| compound | symmetry | case | functional | result |
|---|---|---|---|---|
| TiMo₂ReTe₈ | P-6m2 | - | DFT-LDA | D(E) averaged from about 0.4 eV below to about 0.4 eV above E_F 0.450 states/eV per atom |
| Ti₄TaW₃C₄ | Cm | ε_biax = +3% in the (001) plane | r2SCAN meta-GGA | D(E) averaged from about 0.4 eV below to about 0.4 eV above E_F 0.614 states/eV per atom; total energy per atom referenced to zero strain 22.45 meV atom⁻¹; average in-plane stress (tensile positive) 9.394 GPa |